Calculations on Al3Ti2 (R-3m) with DFT-PBEsol (remark: doubtful) yield a DOS near EF (about ±0.2 eV) of 0.737 states/eV per atom.
Calculations on α′-Ag3In (biaxial ε∥ = +1.5%, (110) plane) with revTPSS yield a DOS near EF (about ±0.2 eV) of 0.288 states/eV per atom, a ⟨vF⟩ of 12.32 10⁵ m/s, an energy difference ΔE with respect to the unstrained lattice of 4.469 meV/atom and a half-trace of the in-plane stress tensor (compression negative) of 2.720 GPa.